Calculated properties

Q: What does LAK on r2SCAN geometries give for an O atom (bonded to 3 In and 1 Ga; to 3 In, 1 Ga and 1 Zn without the defect; 3.21 Å from the defect) at interstitial H (charge -1; as a hydroxyl; nearest metals In at 2.4 Å, Ga at 2.5 Å, In at 2.8 Å, In at 2.8 Å and In at 3.2 Å) in amorphous oxide with a metal composition of In:Ga:Zn = 2:1:1 (remark: such values missed their lab check; a learned potential made the glass; it may ionize in a larger cell; metals trap two of the electrons, and in HSE06 such forms are almost never as stable as charge +1; includes a lasting rearrangement of the glass)?
A: The ¹⁷O quadrupolar coupling constant C_Q is 2.32 MHz.

Task: estimate the r2SCAN meta-GGA result for an O atom (bonded to 1 In and 3 Ga at 1.86 to 2.39 Å) in a-InGaO (In:Ga = 1:5) (defect-free, quenched sample 4) (remark: such values missed their lab check; a learned potential made the glass).
Answer: ¹⁷O quadrupolar coupling constant C_Q 3.68 MHz and electric field gradient asymmetry parameter 0.73

Task: estimate the r2SCAN meta-GGA result for an O atom (bonded to 4 Zn; 2.97 Å from the defect) (the higher in coupling of 2 such) at an O vacancy with one H 2.3 Å away (charge -1; as H on metal; the missing O was bonded to 1 Ga and 3 Zn; the metals nearest to the vacant site are Zn at 1.3 Å, Ga at 1.5 Å, Zn at 2.0 Å, Zn at 2.4 Å and Zn at 3.5 Å) in a-GaZnO (Ga:Zn = 1:5) (remark: such values missed their lab check; a learned potential made the glass; metals trap two of the electrons, and in HSE06 such forms are almost never as stable as charge +1).
Answer: ¹⁷O quadrupolar coupling constant C_Q 3.54 MHz and electric field gradient asymmetry parameter 0.43

Q: What does LAK on r2SCAN geometries give for an O atom (bonded to 2 Ga and 1 Zn; 3.49 Å from the defect) at an O vacancy (charge 0; the missing O was bonded to 2 Ga and 1 Zn; nearest metals Ga at 1.2 Å, Ga at 1.6 Å, Zn at 2.5 Å, Ga at 3.1 Å and Ga at 3.3 Å) in a-GaZnO (Ga:Zn = 5:1) (remark: such values missed their lab check; a learned potential made the glass)?
A: The ¹⁷O quadrupolar coupling constant C_Q is 5.16 MHz.

Q: What does LAK on r2SCAN geometries give for an O atom (neighbours Ga at 1.97 Å (which has 5 O), In at 2.24 Å (4 O), In at 2.24 Å (6 O), In at 2.28 Å (5 O); 2.61 Å from the defect) at an O vacancy (charge 0; the missing O was bonded to 3 In and 1 Ga; nearest metals In at 1.7 Å, In at 2.0 Å, Ga at 2.4 Å, In at 2.7 Å and In at 3.6 Å) in a-InGaO (In:Ga = 3:1) (remark: such values missed their lab check; a learned potential made the glass)?
A: The ¹⁷O quadrupolar coupling constant C_Q is -1.32 MHz and the electric field gradient asymmetry parameter is 0.84.

Q: What does HSE06 on r2SCAN geometries give for an O atom (bonded to 3 In; 3.93 Å from the defect) at an O vacancy (charge 0; the missing O was bonded to 4 In; nearest metals In at 1.8 Å, In at 2.0 Å, In at 2.4 Å, In at 2.7 Å and In at 3.9 Å) in amorphous In-Ga-Zn oxide (In:Ga:Zn = 10:1:1) (remark: such values missed their lab check; a learned potential made the glass)?
A: The ¹⁷O quadrupolar coupling constant C_Q is 3.46 MHz.

Task: estimate the HSE06 on r2SCAN geometries result for an O atom (bonded to 3 In and 1 Zn; 2.65 Å from the defect) at an O vacancy holding one H (charge +1; as H on metal; the missing O was bonded to 2 In, 1 Ga and 1 Zn; nearest metals Ga at 1.8 Å, Zn at 2.3 Å, In at 2.6 Å, In at 2.9 Å and In at 3.1 Å) in amorphous In-Ga-Zn oxide (In:Ga:Zn = 3:1:1) (remark: such values missed their lab check; a learned potential made the glass).
Answer: ¹⁷O quadrupolar coupling constant C_Q 3.32 MHz

Q: What does r2SCAN meta-GGA give for an O atom (bonded to 2 Ga and 1 Zn at 1.84 to 1.94 Å) in a-GaZnO (Ga:Zn = 1:2) (defect-free, quenched sample 4) (remark: such values missed their lab check; a learned potential made the glass)?
A: The ¹⁷O quadrupolar coupling constant C_Q is 5.57 MHz and the electric field gradient asymmetry parameter is 0.15.

Task: estimate the LAK on r2SCAN geometries result for an O atom (bonded to 3 Ga; 3.78 Å from the defect) at an O vacancy (charge 0; the missing O was bonded to 3 Ga; nearest metals Ga at 1.4 Å, Ga at 1.5 Å, Ga at 2.3 Å, Ga at 3.3 Å and Ga at 3.3 Å) in Ga$_{2}$O$_{3}$ (amorphous) (remark: such values missed their lab check; a learned potential made the glass).
Answer: ¹⁷O quadrupolar coupling constant C_Q 4.36 MHz

Task: estimate the r2SCAN meta-GGA result for an O atom (bonded to 2 In and 2 Ga; to 2 In and 1 Ga without the defect; 3.33 Å from the defect) at interstitial H (charge -1; as H on metal; nearest metals In at 1.7 Å, Ga at 2.6 Å, In at 2.8 Å, In at 3.0 Å and In at 3.4 Å) in amorphous In-Ga oxide (In:Ga = 2:1) (remark: such values missed their lab check; a learned potential made the glass; usually not the lowest form at this charge; includes a lasting rearrangement of the glass).
Answer: ¹⁷O quadrupolar coupling constant C_Q 1.93 MHz and electric field gradient asymmetry parameter 0.68

Task: estimate the HSE06 on r2SCAN geometries result for an O atom (bonded to 1 In, 1 Ga and 1 Zn; 3.07 Å from the defect) at interstitial H (charge +1; as a hydroxyl; nearest metals Ga at 2.3 Å, Zn at 2.3 Å, Zn at 2.7 Å, Ga at 2.8 Å and In at 3.0 Å) in a-InGaZnO$_{4}$ (low density, 5.53 g/cc) (remark: such values missed their lab check; a learned potential made the glass).
Answer: ¹⁷O quadrupolar coupling constant C_Q 5.86 MHz

Task: estimate the LAK on r2SCAN geometries result for an O atom (bonded to 3 In; 2.83 Å from the defect) at interstitial H (charge -1; as a hydroxyl; nearest metals Ga at 2.6 Å, In at 2.7 Å, In at 2.7 Å, Zn at 2.8 Å and Zn at 2.8 Å) in amorphous oxide with a metal composition of In:Ga:Zn = 3:1:2 (remark: such values missed their lab check; a learned potential made the glass; metals trap two of the electrons, and in HSE06 such forms are almost never as stable as charge +1; includes a lasting rearrangement of the glass).
Answer: ¹⁷O quadrupolar coupling constant C_Q 4.45 MHz

Q: What does LAK on r2SCAN geometries give for an O atom (bonded to 4 In; 3.75 Å from the defect) at an O vacancy holding two H (charge 0; as two H on metals; the missing O was bonded to 2 In and 1 Zn; nearest metals Zn at 2.0 Å, In at 2.2 Å, In at 2.5 Å, Zn at 2.7 Å and In at 3.5 Å) in amorphous In-Zn oxide (In:Zn = 5:1) (remark: such values missed their lab check; a learned potential made the glass; includes a lasting rearrangement of the glass; the sign means little, as η is near 1)?
A: The ¹⁷O quadrupolar coupling constant C_Q is -2.38 MHz.

Q: What does r2SCAN meta-GGA give for an O atom (bonded to 3 In and 1 Ga; 2.75 Å from the defect) at interstitial H (charge -1; as H on metal; nearest metals Ga at 1.6 Å, Ga at 2.9 Å, In at 3.0 Å, Zn at 3.5 Å and Ga at 3.5 Å) in amorphous oxide with a metal composition of In:Ga:Zn = 3:2:1 (remark: such values missed their lab check; a learned potential made the glass; usually not the lowest form at this charge)?
A: The ¹⁷O quadrupolar coupling constant C_Q is -2.03 MHz and the electric field gradient asymmetry parameter is 0.71.

Task: estimate the LAK on r2SCAN geometries result for an O atom (bonded to 3 In and 1 Ga; to 2 In and 1 Ga without the defect; 3.14 Å from the defect) at an O vacancy holding one H (charge +1; as H on metal; the missing O was bonded to 2 In, 1 Ga and 1 Zn; nearest metals Zn at 2.0 Å, In at 2.2 Å, In at 2.3 Å, Ga at 2.5 Å and In at 3.3 Å) in amorphous oxide with a metal composition of In:Ga:Zn = 1:2:1 (remark: such values missed their lab check; a learned potential made the glass; the sign means little, as η is near 1).
Answer: ¹⁷O quadrupolar coupling constant C_Q -2.34 MHz

Q: What does HSE06 on r2SCAN geometries give for an O atom (bonded to 2 Ga and 1 Zn; 3.95 Å from the defect) at interstitial H (charge +1; as a hydroxyl; nearest metals Zn at 2.3 Å, Ga at 2.3 Å, Zn at 2.8 Å, Ga at 2.9 Å and Ga at 3.0 Å) in amorphous oxide with a metal composition of In:Ga:Zn = 1:3:2 (remark: such values missed their lab check; a learned potential made the glass; includes a lasting rearrangement of the glass)?
A: The ¹⁷O quadrupolar coupling constant C_Q is -3.64 MHz.

Task: estimate the HSE06 on r2SCAN geometries result for an O atom (bonded to 1 In and 3 Zn; 3.35 Å from the defect) at an O vacancy with one H 2.4 Å away (charge -1; as H on metal; the missing O was bonded to 1 In, 1 Ga and 2 Zn; the metals nearest to the vacant site are Zn at 1.5 Å, Zn at 1.6 Å, In at 2.0 Å, Ga at 3.0 Å and Ga at 3.6 Å) in amorphous oxide with a metal composition of In:Ga:Zn = 1:1:2 (remark: such values missed their lab check; a learned potential made the glass; it may ionize in a larger cell; metals trap two of the electrons, and in HSE06 such forms are almost never as stable as charge +1; includes a lasting rearrangement of the glass).
Answer: ¹⁷O quadrupolar coupling constant C_Q 1.85 MHz

Task: estimate the r2SCAN meta-GGA result for an O atom (bonded to 2 In and 2 Ga at 1.93 to 2.20 Å) in a-InGaO (In:Ga = 1:1) (defect-free, quenched sample 6) (remark: such values missed their lab check; a learned potential made the glass).
Answer: ¹⁷O quadrupolar coupling constant C_Q -2.32 MHz and electric field gradient asymmetry parameter 0.25

Q: What does r2SCAN meta-GGA give for an O atom (neighbours Zn at 1.85 Å (which has 3 O), Ga at 1.85 Å (4 O), Zn at 2.00 Å (4 O), Zn at 2.40 Å (4 O); 3.93 Å from the defect) at an O vacancy (charge +2; the missing O was bonded to 1 In and 3 Zn; nearest metals Zn at 2.2 Å, In at 2.3 Å, Zn at 2.3 Å, Zn at 2.9 Å and Zn at 3.7 Å) in amorphous oxide with a metal composition of In:Ga:Zn = 5:1:6 (remark: such values missed their lab check; a learned potential made the glass; includes a lasting rearrangement of the glass)?
A: The ¹⁷O quadrupolar coupling constant C_Q is -3.22 MHz and the electric field gradient asymmetry parameter is 0.40.

Task: estimate the LAK on r2SCAN geometries result for an O atom (bonded to 1 In and 3 Zn; 3.14 Å from the defect) at interstitial H (charge -1; as a hydroxyl; nearest metals Zn at 2.5 Å, Zn at 2.6 Å, Zn at 2.7 Å, Zn at 2.7 Å and Zn at 2.8 Å) in amorphous In-Zn oxide (In:Zn = 1:3) (remark: such values missed their lab check; a learned potential made the glass; it may ionize in a larger cell; metals trap two of the electrons, and in HSE06 such forms are almost never as stable as charge +1; includes a lasting rearrangement of the glass).
Answer: ¹⁷O quadrupolar coupling constant C_Q 2.07 MHz

Task: estimate the HSE06 on r2SCAN geometries result for an O atom (bonded to 1 In, 1 Ga and 2 Zn at 1.85 to 2.30 Å) in amorphous oxide with a metal composition of In:Ga:Zn = 2:3:1 (defect-free, quenched sample 5) (remark: such values missed their lab check; a learned potential made the glass).
Answer: ¹⁷O quadrupolar coupling constant C_Q 3.36 MHz

Task: estimate the r2SCAN meta-GGA result for an O atom (bonded to 3 In and 1 Zn at 2.11 to 2.22 Å) in amorphous In-Zn oxide (In:Zn = 2:1) (defect-free, quenched sample 7) (remark: such values missed their lab check; a learned potential made the glass).
Answer: ¹⁷O quadrupolar coupling constant C_Q 2.85 MHz and electric field gradient asymmetry parameter 0.74

Task: estimate the HSE06 on r2SCAN geometries result for an O atom (bonded to 3 In and 1 Ga at 2.07 to 2.25 Å) in a-InGaO (In:Ga = 1:2) (defect-free, quenched sample 3) (remark: such values missed their lab check; a learned potential made the glass).
Answer: ¹⁷O quadrupolar coupling constant C_Q 2.22 MHz

Task: estimate the r2SCAN meta-GGA result for an O atom (bonded to 1 In, 1 Ga and 1 Zn; 2.87 Å from the defect) at interstitial H (charge -1; as H on metal; nearest metals Ga at 1.7 Å, Ga at 1.8 Å, Ga at 2.7 Å, Ga at 2.9 Å and Zn at 3.2 Å) in amorphous oxide with a metal composition of In:Ga:Zn = 1:4:1 (remark: such values missed their lab check; a learned potential made the glass; usually not the lowest form at this charge).
Answer: ¹⁷O quadrupolar coupling constant C_Q 5.08 MHz and electric field gradient asymmetry parameter 0.80